Simulation summary

Calculations on Sb59Te23Se18 glass with r²SCAN+rVV10 (remark: a learned potential made the glass) yield a mass per unit volume of 5.858 g/cm3, a Young's modulus of 25.0 GPa, a mean coordination number of 2.74, a mean bond length of 2.834 angstrom and a formation energy relative to the pure elements of -0.00341 eV atom⁻¹. With r²SCAN+rVV10, we obtain for Ge39Te61 glass (remark: a learned potential made the glass) a mass per unit volume of 5.524 g/cm3, a Young's modulus of 26.4 GPa, a mean bond length of 2.708 angstrom and a formation energy relative to the pure elements of 0.0580 eV atom⁻¹. With r²SCAN+rVV10, we obtain for 62.6Al2O3·26ZrO2·11.4HfO2 glass (remark: a learned potential made the glass) a mass per unit volume of 4.245 g/cm3, a Young's modulus of 160 GPa, an average coordination number of the cations of 5.10, a mean bond length of 1.904 angstrom and a formation energy relative to the pure elements of -3.34 eV atom⁻¹. Calculations on 60.5La2O3·31.9TiO2·7.6Y2O3 glass with r²SCAN+rVV10 (remark: a learned potential made the glass) yield a mass per unit volume of 5.862 g/cm3, a Young's modulus of 91.6 GPa, an average coordination number of the cations of 6.42, a mean bond length of 2.371 angstrom and a formation energy relative to the pure elements of -3.68 eV atom⁻¹. With r²SCAN+rVV10, we obtain for 19.8Ga2O3·35.9SiO2·25.1SnO2·19.2MgO glass (remark: a learned potential made the glass) a mass per unit volume of 4.311 g/cm3, a Young's modulus of 106 GPa, an average coordination number of the cations of 4.76, a mean bond length of 1.901 angstrom and a formation energy relative to the pure elements of -2.35 eV atom⁻¹. With r²SCAN+rVV10, we obtain for amorphous In95Sn5 oxide (remark: a learned potential made the glass) a mass per unit volume of 6.890 g/cm3, a Young's modulus of 115 GPa, an average coordination number of the cations of 5.67, a mean bond length of 2.157 angstrom and a formation energy relative to the pure elements of -1.77 eV atom⁻¹. With r²SCAN+rVV10, we obtain for As6Se74S20 glass (remark: a learned potential made the glass) a mass per unit volume of 3.810 g/cm3, a Young's modulus of 10.9 GPa, a mean coordination number of 2.06, a mean bond length of 2.313 angstrom and a formation energy relative to the pure elements of 0.0817 eV atom⁻¹. With r²SCAN+rVV10, we obtain for 40.8Bi2O3·59.2PbO glass (remark: a learned potential made the glass) a mass per unit volume of 8.372 g/cm3, a Young's modulus of 30.5 GPa, an average coordination number of the cations of 4.47, a mean bond length of 2.287 angstrom and a formation energy relative to the pure elements of -1.23 eV atom⁻¹. Calculations on Ge10Sb46Te44 glass with r²SCAN+rVV10 (remark: a learned potential made the glass) yield a mass per unit volume of 5.878 g/cm3, a Young's modulus of 24.4 GPa, a mean coordination number of 2.83, a mean bond length of 2.857 angstrom and a formation energy relative to the pure elements of 0.0486 eV atom⁻¹. Calculations on In5Ge38Se57 glass with r²SCAN+rVV10 (remark: a learned potential made the glass) yield a mass per unit volume of 4.761 g/cm3, a Young's modulus of 24.7 GPa, a mean coordination number of 2.96, a mean bond length of 2.491 angstrom and a formation energy relative to the pure elements of -0.213 eV atom⁻¹. Calculations on 54HfO2·24.1Al2O3·21.9La2O3 glass with r²SCAN+rVV10 (remark: a learned potential made the glass) yield a mass per unit volume of 6.607 g/cm3, a Young's modulus of 117 GPa, an average coordination number of the cations of 5.90, a mean bond length of 2.172 angstrom and a formation energy relative to the pure elements of -3.59 eV atom⁻¹. Calculations on Ge33Te8Se59 glass with r²SCAN+rVV10 (remark: a learned potential made the glass) yield a mass per unit volume of 4.317 g/cm3, a Young's modulus of 15.9 GPa, a mean coordination number of 2.65, a mean bond length of 2.414 angstrom and a formation energy relative to the pure elements of -0.164 eV atom⁻¹. With r²SCAN+rVV10, we obtain for Zr0.86Hf0.14O1.479N0.347 glass (remark: a learned potential made the glass) a mass per unit volume of 6.091 g/cm3, a Young's modulus of 155 GPa, an average coordination number of the cations of 6.27, a mean bond length of 2.142 angstrom and a formation energy relative to the pure elements of -3.26 eV atom⁻¹. Calculations on amorphous Nb37Ga7Te56 oxide with r²SCAN+rVV10 (remark: a learned potential made the glass) yield a mass per unit volume of 5.036 g/cm3, a Young's modulus of 58.2 GPa, an average coordination number of the cations of 4.60, a mean bond length of 1.949 angstrom and a formation energy relative to the pure elements of -1.86 eV atom⁻¹. With r²SCAN+rVV10, we obtain for amorphous Sb38Te62 (remark: a learned potential made the glass) a mass per unit volume of 5.920 g/cm3, a Young's modulus of 21.8 GPa, a mean coordination number of 2.63, a mean bond length of 2.904 angstrom and a formation energy relative to the pure elements of 0.00246 eV atom⁻¹. Calculations on 85.1SiO2·6.4Al2O3·8.5CaO glass with r²SCAN+rVV10 (remark: a learned potential made the glass) yield a mass per unit volume of 2.351 g/cm3, a Young's modulus of 70.4 GPa, an average coordination number of the cations of 4.16, a mean bond length of 1.732 angstrom and a formation energy relative to the pure elements of -3.02 eV atom⁻¹.